Simulation summary

| Formula | System | Functional | Remark | Thermodynamically stable charge state over the entire 4H-SiC band gap [e] |
|---|---|---|---|---|
| N on C's site with added H near the interface of SiO2 on 4H-SiC(11-20) | d = 2.4 Å into 4H-SiC from interface 1 | r²SCAN | one site in one model; shallow levels aren't counted; the passivant doesn't stay bonded at the defect | 0.00 |